Computed values

the reaction ZnBr* + H* → Zn* + HBr* on Mo(110) | rev-vdW-DF2 (remark: this method puts whole depositions too far uphill) | reaction energy (each species adsorbed separately) 1.93 eV
reaction H2* → 2 H* on Ru(0001) precovered with 1.3 chd per nm², 1.59 nm² cell, chd: 1,3-cyclohexadiene | rev-vdW-DF2 (remark: not checked against measurements; the search may have missed a lower arrangement of the layer) | reaction energy (each species adsorbed separately) -0.73 eV